DFT results

Crystal	Space group	System	Functional	Remark	Result
Hf5Ir4Co	P4/mmm	-	LDA+SOC	not the ground state	DOS within ~0.2 eV of EF 0.878 states/eV per atom; maximum site-projected spin moment 0.114 μ_B; magnitude of the largest atomic orbital magnetic moment 0.006 μ_B
orthorhombic Mo3Ta3W2	Immm	+0.8% uniaxial strain along [010]	DFT (r2SCAN)	-	DOS within ~0.2 eV of EF 0.453 states/eV per atom; ΔE vs. the undeformed cell 0.865 meV per atom; applied uniaxial stress (σ > 0 for tension) 2.189 GPa
tetragonal AlRh2W	P4/mmm	+2% biaxial strain in the (100) plane	mTASK	-	DOS within ~0.2 eV of EF 0.276 states/eV per atom; average band velocity magnitude at EF 6.809 10⁵ m/s
monoclinic Ag5In4Ni	C2/m	+2.4% biaxial strain in the (001) plane, other dimensions held	hybrid DFT (HSE06)	-	DOS within ~0.2 eV of EF 0.364 states/eV per atom; average of the two in-plane principal stresses (tension taken as positive) 2.873 GPa
tetragonal CFe2ScTi	P4/mmm	on the lattice of ScMnFe2C	DFT (PBEsol)	doubtful	DOS within ~0.2 eV of EF 0.887 states/eV per atom; maximum site-projected spin moment 0.000 μ_B
hexagonal CaIrO3	P6322	at 4 GPa	r2SCAN+SOC	-	DOS within ~0.2 eV of EF 0.341 states/eV per atom
monoclinic AuTa2	C2/m	on the lattice of V2Au	vdW-DF-cx	-	DOS within ~0.2 eV of EF 0.733 states/eV per atom
FeB4	Pnnm	-	hybrid DFT (HSE06)	-	DOS within ~0.2 eV of EF 0.191 states/eV per atom